Calculated properties

formula, space group, theory, remark, enthalpy of mixing ΔH_mix from the Fddd end members NaH2N and LiH2N [meV/atom]
Na3LiH8N4, C2, DFT (PBEsol), doubtful: the cell and its end members may not have kept one structure, 9.923
NaLiH4N2, Fdd2, PBE+D3(BJ), doubtful: it includes the strain energy of another functional's geometry, 13.47